Relaxed structures from a DFT study of In on Cd's site at the Cd core of the 30° Shockley partial in CdTe (F-43m)

They can include metastable forms and reference structures, such as a clean host or a free molecule. Learned potentials proposed many of the starting structures, and made any amorphous part.

The defect in the dipole's cell (Cd287InTe288, charge +1), relaxed in r2SCAN:
576
Lattice="24.8616 -22.7179 1.0841 23.4425 22.7179 -1.3517 0 0 18.5481" pbc="T T T"
Cd 33.182 11.872 -0.665
Te 30.523 10.887 -0.55
Cd 17.082 11.752 -0.555
Te 17.118 14.617 -0.553
Te 27.89 7.089 -0.455
Cd 22.488 7.999 -0.45
Cd 30.544 8.063 -0.529
Te 22.478 10.844 -0.489
Cd 25.154 11.8 -0.49
Te 25.172 14.64 -0.464
Cd 19.812 15.549 -0.474
Cd 27.849 15.612 -0.505
Cd 27.959 4.26 -0.36
Te 19.875 18.402 -0.392
Te 27.894 18.445 -0.42
Cd 22.573 19.365 -0.372
Te 30.88 -0.507 -0.132
Cd 17.45 0.374 -0.057
Cd 25.521 0.475 -0.138
Cd 33.489 0.518 -0.131
Te 20.361 -4.251 0.126
Cd 23.015 -3.305 0.058
Cd 31.109 -3.343 0.107
Te 36.62 -4.211 0.202
Te 17.768 -8.039 0.346
Cd 36.605 -7.095 0.322
Cd 15.044 -3.249 0.346
Cd 12.416 -7.076 0.616
Cd 39.332 -3.389 0.605
Te 9.739 -8.034 0.733
Te 12.401 -4.282 0.693
Cd 7.133 -3.281 0.85
Te 39.589 -0.51 0.906
Te 47.583 -0.504 0.854
Cd 44.938 0.458 0.914
Te 7.229 -0.446 0.966
Cd 4.595 0.502 1.088
Te 4.867 3.341 1.329
Cd 7.594 4.252 1.337
Cd 39.948 4.373 1.322
Te 7.65 7.11 1.442
Te 39.925 7.175 1.407
Cd 37.233 0.758 1.565
Te 13.119 3.178 1.614
Te 37.248 3.512 1.638
Cd 10.374 7.977 1.553
Cd 34.538 8.133 1.628
Te 34.537 10.941 1.645
Cd 13.066 11.782 1.641
Te 15.762 7.034 1.732
Cd 15.779 4.166 1.781
Te 31.903 7.116 1.786
Cd 18.442 7.972 1.818
Te 18.441 10.831 1.77
Te 26.506 10.865 1.828
Cd 21.123 11.772 1.826
Cd 29.175 11.834 1.773
Te 21.152 14.622 1.845
Te 29.181 14.662 1.806
Te 21.27 3.299 1.935
Cd 31.937 4.298 1.868
Te 23.861 7.079 1.875
Cd 26.528 8.031 1.861
Cd 23.837 15.578 1.858
Te 23.892 18.421 1.941
Cd 26.579 19.398 1.906
Cd 13.591 0.305 1.983
Te 29.313 3.295 1.966
Cd 23.932 4.242 1.968
Te 26.88 -0.486 2.189
Te 34.87 -0.503 2.2
Cd 21.512 0.473 2.173
Cd 29.527 0.473 2.171
Te 18.877 -0.486 2.257
Cd 24.394 -18.46 2.438
Te 24.388 -4.254 2.381
Te 32.499 -4.264 2.439
Cd 27.053 -3.315 2.367
Te 21.709 -19.429 2.512
Te 24.469 -15.618 2.521
Cd 27.151 -14.665 2.497
Te 27.178 -11.817 2.533
Cd 29.867 -10.879 2.537
Te 21.786 -8.03 2.541
Te 29.859 -8.033 2.49
Cd 24.448 -7.081 2.47
Cd 32.55 -7.123 2.548
Cd 35.191 -3.369 2.485
Cd 19.007 -3.306 2.45
Cd 19.166 -14.622 2.617
Te 35.236 -11.869 2.624
Cd 21.812 -10.853 2.553
Te 16.374 -4.289 2.63
Te 19.146 -11.805 2.667
Te 37.943 -8.059 2.655
Cd 16.418 -7.096 2.671
Cd 40.643 -7.163 2.848
Cd 13.776 -10.851 2.852
Te 13.756 -8.044 2.917
Te 40.695 -4.294 2.922
Cd 43.411 -3.375 3.013
Cd 11.122 -3.28 3.039
Cd 8.41 -7.076 3.059
Te 8.438 -4.258 3.149
Te 43.588 -0.523 3.223
Cd 40.979 0.507 3.231
Te 11.188 -0.476 3.331
Cd 8.579 0.531 3.264
Te 3.263 -0.475 3.398
Cd 0.616 0.472 3.448
Te 41.177 3.312 3.625
Te 8.95 3.344 3.66
Cd 38.588 8.118 3.739
Cd 11.723 4.174 3.863
Te 11.703 7.044 3.893
Te 35.904 7.213 3.937
Cd 35.855 4.419 3.971
Cd 14.402 7.95 4.047
Te 14.405 10.826 3.972
Cd 33.181 11.874 3.972
Te 17.214 3.281 4.144
Cd 30.543 8.063 4.107
Te 22.479 10.85 4.149
Te 30.522 10.887 4.086
Cd 17.091 11.759 4.086
Cd 25.155 11.803 4.148
Te 17.122 14.622 4.086
Cd 27.85 15.613 4.132
Te 33.287 3.321 4.195
Cd 19.882 4.221 4.241
Te 19.818 7.068 4.15
Te 27.889 7.088 4.18
Cd 22.494 8.006 4.19
Te 25.172 14.642 4.173
Cd 19.816 15.552 4.165
Te 19.876 18.405 4.246
Te 27.895 18.446 4.214
Te 25.307 3.298 4.298
Cd 27.958 4.259 4.276
Cd 22.574 19.367 4.266
Te 14.905 -0.506 4.494
Te 22.879 -0.486 4.502
Te 30.878 -0.506 4.506
Cd 25.524 0.473 4.496
Cd 33.489 0.519 4.507
Cd 17.523 0.471 4.577
Cd 28.405 -18.442 4.735
Te 28.428 -4.255 4.697
Cd 23.026 -3.312 4.696
Cd 31.109 -3.34 4.74
Te 25.709 -19.406 4.752
Cd 20.42 -18.449 4.836
Te 28.485 -15.584 4.822
Cd 23.136 -14.671 4.831
Cd 25.797 -10.852 4.81
Te 25.818 -8.027 4.795
Cd 28.499 -7.089 4.788
Te 20.373 -4.259 4.77
Te 36.619 -4.214 4.839
Te 20.462 -15.617 4.928
Cd 31.198 -14.68 4.851
Te 23.147 -11.83 4.872
Te 31.197 -11.821 4.867
Cd 33.912 -10.921 4.943
Te 33.916 -8.051 4.874
Cd 20.422 -7.077 4.852
Cd 15.024 -3.282 4.945
Cd 17.808 -10.86 4.998
Te 17.771 -8.047 4.987
Cd 36.603 -7.099 4.957
Te 15.132 -11.79 5.159
Cd 39.331 -3.39 5.241
Cd 12.417 -7.085 5.251
Te 9.737 -8.03 5.371
Te 12.395 -4.282 5.352
Cd 7.136 -3.288 5.478
Te 39.591 -0.51 5.544
Te 47.58 -0.502 5.493
Te 7.247 -0.452 5.59
Cd 44.935 0.459 5.552
Cd 4.61 0.497 5.72
Cd 12.496 0.299 5.829
Te 4.882 3.336 5.958
Cd 7.616 4.239 5.993
Cd 39.95 4.374 5.959
Te 39.93 7.177 6.045
Te 7.667 7.099 6.083
Cd 37.234 0.757 6.202
Te 13.036 3.167 6.182
Cd 10.394 7.955 6.235
Te 37.251 3.511 6.276
Cd 34.536 8.133 6.265
Te 34.535 10.94 6.281
Cd 13.069 11.788 6.277
Cd 15.747 4.072 6.439
Te 15.74 6.97 6.374
Te 31.901 7.115 6.423
Te 18.433 10.811 6.409
Cd 29.174 11.831 6.41
Te 29.177 14.659 6.443
Cd 31.935 4.297 6.506
Te 23.865 7.079 6.512
Cd 18.41 7.947 6.459
Cd 26.531 8.031 6.498
Te 26.505 10.864 6.465
Cd 21.114 11.762 6.466
Te 21.15 14.614 6.482
Cd 23.834 15.575 6.496
Cd 26.582 19.396 6.543
Te 21.277 3.299 6.576
Te 29.311 3.292 6.603
Cd 23.938 4.242 6.606
Te 23.894 18.42 6.578
Te 26.876 -0.492 6.829
Te 34.87 -0.503 6.837
Cd 21.521 0.472 6.804
Cd 29.523 0.47 6.81
Te 18.885 -0.477 6.888
Te 24.391 -4.265 7.03
Cd 27.057 -3.319 7.004
Te 21.705 -19.425 7.15
Cd 24.392 -18.471 7.075
Cd 27.144 -14.712 7.15
Te 29.858 -8.025 7.118
Cd 24.427 -7.089 7.075
Te 32.496 -4.263 7.075
Cd 35.19 -3.369 7.122
Cd 18.986 -3.301 7.067
Te 24.459 -15.62 7.15
Te 27.169 -11.811 7.171
Cd 29.908 -10.859 7.191
Cd 21.812 -10.834 7.161
Te 21.772 -8.021 7.187
Cd 32.56 -7.117 7.179
Cd 19.171 -14.626 7.253
Te 35.247 -11.884 7.268
Te 19.161 -11.806 7.316
Te 37.943 -8.055 7.292
Cd 16.412 -7.077 7.298
Te 16.357 -4.276 7.26
Cd 13.772 -10.847 7.485
Cd 40.644 -7.161 7.485
Te 13.755 -8.04 7.555
Te 40.695 -4.292 7.559
Cd 43.411 -3.373 7.65
Cd 8.405 -7.077 7.699
Cd 11.082 -3.219 7.67
Te 8.424 -4.262 7.788
Te 43.588 -0.521 7.861
Cd 8.645 0.423 7.905
Cd 40.981 0.514 7.868
Te 3.269 -0.476 8.029
Cd 0.621 0.47 8.084
Te 11.235 -0.487 8.16
Te 8.933 3.28 8.311
Te 41.185 3.32 8.262
Cd 38.587 8.118 8.376
Cd 11.708 4.028 8.523
Te 11.713 6.948 8.548
Cd 35.853 4.417 8.607
Te 35.903 7.212 8.573
Te 14.4 10.816 8.605
Cd 33.179 11.872 8.609
Cd 14.385 7.938 8.671
Cd 30.543 8.062 8.745
Te 30.521 10.885 8.724
Cd 17.087 11.753 8.72
Te 17.119 14.618 8.721
Te 17.202 3.229 8.789
Te 33.285 3.316 8.831
Te 19.814 7.056 8.782
Te 27.889 7.087 8.819
Cd 22.489 7.999 8.824
Te 22.478 10.844 8.785
Cd 25.154 11.8 8.785
Te 25.171 14.64 8.811
Cd 19.813 15.55 8.8
Cd 27.849 15.611 8.769
Te 25.308 3.295 8.937
Cd 19.854 4.205 8.87
Cd 27.958 4.258 8.914
Te 19.876 18.404 8.882
Te 27.895 18.445 8.854
Cd 22.573 19.368 8.902
Te 14.866 -0.557 8.961
Te 22.873 -0.482 9.142
Te 30.874 -0.517 9.143
Cd 25.521 0.471 9.136
Cd 33.484 0.513 9.144
Cd 17.448 0.376 9.217
Te 28.416 -4.276 9.34
Cd 23.009 -3.306 9.331
Te 25.709 -19.406 9.39
Cd 28.411 -18.468 9.365
Te 25.812 -8.045 9.447
Cd 28.542 -7.105 9.445
Te 20.354 -4.244 9.4
Cd 31.102 -3.352 9.381
Cd 20.428 -18.436 9.477
Te 28.5 -15.608 9.451
Cd 23.168 -14.701 9.487
Cd 31.208 -14.685 9.481
Te 23.167 -11.812 9.52
Te 31.224 -11.825 9.498
In 25.835 -10.872 9.482
Te 33.916 -8.037 9.512
Cd 20.403 -7.058 9.502
Te 36.62 -4.21 9.476
Te 20.477 -15.598 9.569
Cd 33.932 -10.9 9.571
Cd 17.795 -10.848 9.631
Te 17.758 -8.036 9.619
Cd 36.608 -7.094 9.596
Cd 15.041 -3.246 9.62
Te 15.125 -11.79 9.792
Cd 12.413 -7.076 9.89
Cd 39.332 -3.386 9.878
Te 9.737 -8.034 10.007
Te 12.399 -4.282 9.968
Cd 7.134 -3.283 10.124
Te 47.583 -0.501 10.128
Te 39.59 -0.506 10.178
Te 7.231 -0.449 10.24
Cd 44.938 0.462 10.188
Cd 4.597 0.496 10.363
Te 4.872 3.335 10.603
Cd 7.601 4.244 10.612
Cd 39.95 4.375 10.597
Te 7.661 7.103 10.719
Te 39.93 7.178 10.68
Cd 37.232 0.758 10.838
Cd 10.384 7.974 10.828
Te 13.12 3.178 10.89
Te 37.25 3.512 10.912
Cd 34.537 8.132 10.901
Te 34.534 10.94 10.918
Cd 13.074 11.784 10.915
Te 15.763 7.034 11.008
Te 18.442 10.831 11.046
Cd 29.174 11.834 11.047
Cd 15.779 4.166 11.056
Cd 31.936 4.296 11.143
Te 23.861 7.078 11.149
Te 31.902 7.115 11.06
Cd 18.443 7.973 11.093
Cd 26.528 8.03 11.135
Te 26.505 10.864 11.102
Cd 21.125 11.772 11.101
Te 21.153 14.622 11.119
Te 29.18 14.662 11.081
Cd 23.837 15.579 11.133
Te 21.269 3.298 11.207
Te 29.312 3.292 11.24
Cd 23.931 4.24 11.242
Te 23.893 18.422 11.214
Cd 26.58 19.398 11.18
Cd 13.592 0.305 11.259
Cd 21.51 0.474 11.446
Cd 29.525 0.47 11.447
Te 18.875 -0.484 11.531
Te 26.879 -0.493 11.464
Te 34.868 -0.503 11.474
Te 24.392 -4.266 11.646
Cd 24.395 -18.467 11.717
Te 32.496 -4.264 11.714
Cd 19.001 -3.303 11.729
Cd 27.058 -3.318 11.654
Te 21.708 -19.422 11.788
Te 24.464 -15.616 11.813
Cd 27.152 -14.712 11.76
Te 27.173 -11.813 11.791
Cd 29.913 -10.861 11.802
Te 21.771 -8.02 11.814
Te 29.859 -8.026 11.781
Cd 24.428 -7.084 11.807
Cd 32.56 -7.119 11.826
Cd 35.189 -3.369 11.759
Cd 19.171 -14.624 11.902
Te 35.246 -11.871 11.898
Te 19.156 -11.804 11.932
Cd 21.81 -10.831 11.891
Te 37.944 -8.057 11.929
Te 16.37 -4.286 11.905
Cd 16.412 -7.092 11.95
Cd 13.771 -10.851 12.124
Cd 40.644 -7.16 12.121
Te 13.752 -8.043 12.19
Te 40.696 -4.292 12.195
Cd 8.409 -7.075 12.334
Cd 43.412 -3.374 12.286
Cd 11.121 -3.28 12.314
Te 8.438 -4.257 12.425
Te 43.589 -0.522 12.496
Cd 8.579 0.531 12.541
Cd 40.979 0.508 12.505
Te 11.188 -0.476 12.605
Te 3.263 -0.475 12.673
Cd 0.616 0.473 12.723
Te 8.95 3.344 12.94
Te 41.178 3.312 12.9
Cd 38.588 8.118 13.014
Cd 11.723 4.174 13.139
Cd 35.856 4.42 13.244
Te 11.703 7.044 13.172
Te 35.904 7.214 13.209
Te 14.405 10.827 13.249
Cd 33.18 11.875 13.246
Cd 14.402 7.95 13.323
Te 17.213 3.28 13.419
Te 19.818 7.067 13.425
Cd 30.543 8.063 13.381
Te 22.479 10.849 13.423
Te 30.522 10.887 13.36
Cd 17.091 11.76 13.361
Cd 25.156 11.803 13.423
Te 17.121 14.622 13.359
Te 25.173 14.642 13.448
Cd 19.816 15.552 13.439
Cd 27.851 15.613 13.406
Te 33.287 3.321 13.469
Cd 19.882 4.22 13.516
Cd 27.957 4.259 13.55
Te 27.889 7.088 13.454
Cd 22.493 8.006 13.464
Te 19.877 18.404 13.52
Te 27.895 18.447 13.488
Cd 22.574 19.366 13.54
Te 25.307 3.297 13.571
Te 14.904 -0.506 13.77
Te 22.88 -0.488 13.77
Te 30.879 -0.505 13.781
Cd 25.524 0.473 13.771
Cd 33.489 0.519 13.783
Cd 17.523 0.471 13.854
Te 25.709 -19.405 14.03
Cd 28.405 -18.441 14.004
Te 20.373 -4.259 14.042
Te 28.429 -4.254 13.98
Cd 23.027 -3.313 13.968
Cd 31.11 -3.338 14.021
Cd 20.42 -18.447 14.117
Te 28.487 -15.584 14.087
Cd 23.138 -14.668 14.142
Cd 31.2 -14.679 14.121
Te 31.202 -11.82 14.133
Te 25.819 -8.024 14.09
Cd 28.5 -7.087 14.099
Te 36.619 -4.213 14.112
Te 20.463 -15.615 14.21
Te 23.151 -11.828 14.168
Cd 33.916 -10.92 14.213
Cd 25.802 -10.848 14.151
Te 33.917 -8.05 14.152
Cd 20.421 -7.076 14.153
Cd 36.604 -7.098 14.232
Cd 15.025 -3.281 14.224
Cd 17.805 -10.86 14.269
Te 17.77 -8.047 14.259
Te 15.129 -11.79 14.427
Cd 12.417 -7.085 14.528
Cd 39.331 -3.39 14.515
Te 9.737 -8.03 14.645
Te 12.395 -4.281 14.628
Cd 7.136 -3.285 14.754
Te 39.59 -0.511 14.816
Te 47.58 -0.504 14.766
Cd 44.936 0.458 14.827
Te 7.245 -0.448 14.865
Cd 4.609 0.504 14.995
Cd 12.495 0.3 15.104
Te 4.877 3.343 15.233
Cd 39.949 4.373 15.235
Cd 7.61 4.246 15.268
Te 39.926 7.175 15.319
Te 7.657 7.105 15.361
Cd 37.234 0.758 15.474
Te 13.035 3.167 15.457
Te 37.249 3.512 15.549
Cd 10.384 7.957 15.51
Cd 34.538 8.134 15.537
Te 15.739 6.97 15.649
Te 34.537 10.942 15.554
Cd 13.063 11.789 15.552
Cd 15.746 4.072 15.715
Te 31.902 7.118 15.696
Cd 18.41 7.946 15.734
Te 18.432 10.811 15.684
Te 26.506 10.864 15.739
Cd 21.114 11.762 15.74
Cd 29.175 11.832 15.684
Te 29.178 14.659 15.718
Te 21.278 3.296 15.849
Cd 31.936 4.299 15.779
Te 23.865 7.079 15.786
Cd 26.531 8.031 15.772
Te 21.15 14.614 15.757
Cd 23.834 15.575 15.77
Cd 26.583 19.397 15.817
Te 29.312 3.296 15.877
Cd 23.938 4.242 15.88
Te 23.895 18.419 15.852
Te 26.877 -0.486 16.103
Te 34.872 -0.503 16.111
Cd 21.523 0.468 16.077
Cd 29.524 0.474 16.085
Te 18.887 -0.48 16.162
Te 24.389 -4.253 16.296
Cd 18.992 -3.304 16.347
Cd 27.055 -3.313 16.29
Te 21.707 -19.428 16.425
Cd 24.392 -18.459 16.354
Te 24.469 -15.617 16.442
Cd 27.151 -14.663 16.414
Te 27.179 -11.815 16.427
Te 29.859 -8.031 16.409
Cd 24.449 -7.079 16.41
Te 32.5 -4.262 16.35
Cd 35.192 -3.37 16.396
Cd 19.167 -14.622 16.539
Te 35.24 -11.882 16.543
Cd 21.814 -10.852 16.495
Cd 29.868 -10.877 16.453
Te 21.786 -8.029 16.459
Cd 32.55 -7.119 16.458
Te 16.362 -4.278 16.534
Te 19.147 -11.805 16.581
Te 37.942 -8.055 16.566
Cd 16.418 -7.081 16.578
Cd 13.774 -10.848 16.758
Te 13.758 -8.041 16.829
Cd 40.643 -7.161 16.759
Te 40.695 -4.293 16.833
Cd 43.411 -3.375 16.924
Cd 11.082 -3.218 16.945
Cd 8.406 -7.077 16.975
Te 8.423 -4.261 17.063
Te 43.587 -0.524 17.134
Cd 40.978 0.507 17.142
Cd 8.644 0.427 17.18
Te 3.269 -0.475 17.303
Te 11.233 -0.486 17.434
Cd 0.62 0.47 17.357
Te 41.179 3.311 17.537
Te 8.928 3.285 17.585
Cd 38.586 8.118 17.65
Cd 11.704 4.031 17.796
Te 11.707 6.95 17.822
Te 35.902 7.214 17.847
Cd 35.854 4.42 17.881
Cd 14.38 7.938 17.945
Te 14.395 10.816 17.879
Te 17.203 3.228 18.063
Te 33.286 3.32 18.105
Cd 19.856 4.203 18.144
Te 19.814 7.054 18.056
Te 14.867 -0.559 18.235
Te 25.308 3.3 18.211
Te 22.874 -0.479 18.416
Cd 28.405 -18.449 18.64
Te 28.429 -4.26 18.613
Te 25.708 -19.409 18.664
Te 28.483 -15.597 18.727
Te 25.816 -8.036 18.717
Cd 28.492 -7.097 18.718
Cd 20.421 -18.446 18.751
Te 20.468 -15.616 18.844
Cd 23.143 -14.658 18.762
Cd 31.183 -14.669 18.756
Te 23.16 -11.823 18.794
Te 31.208 -11.814 18.772
Cd 25.835 -10.873 18.754
Cd 33.911 -10.902 18.845
Te 33.916 -8.037 18.786
Cd 20.424 -7.071 18.777
Cd 17.797 -10.853 18.906
Te 15.124 -11.79 19.066
